DFT results

crystal, space group, case, method, result
Hg1 Mg2 Sr1, #63, -, r2SCAN, "solar absorptance of a flat surface 33 %; LSPR quality factor −ε′/ε″ (λ = 300 nm) 1.15; power reflection coefficient at 300 nm 58 %; T_vis (daylight, 10 nm thick film) 22 %"
Al1 Ta8, #139, -, PBE, E_form -0.04 eV atom⁻¹
As1 Cd1 K1, #129, "temperature: 300, doping: 20", scattering in proportion to the density of states in r2SCAN with spin-orbit coupling, "thermopower at 300 K for electron doping of 10²⁰ cm⁻³ in the DOS scattering model 10 μV K⁻¹; p-type Seebeck coefficient S (10²⁰ cm⁻³, 300 K, DOS-proportional scattering) 87 μV K⁻¹"
Cd1 In1 Li1 O3, #15, -, r2SCAN, calculated band gap 1.32 eV